DFT results

- AlTaO4 (P-4m2): LDA computed band gap 3.4 eV
- Co2PdNi4 (R-3m): EAM (force field) volume 12 Å³ per atom
- MgTe (F-43m): GGA-PBE shear modulus (Hill average) 12.51 GPa, Young's modulus (Hill average) 33.44 GPa, elastic constant C11 44.31 GPa, elastic constant C12 28.92 GPa, elastic constant C44 17.33 GPa
- TlNbC2 (P63mc): GGA-PBE (remark: doubtful: the gap is so narrow that the bands may be inverted) mean electron mass 0.17 electron masses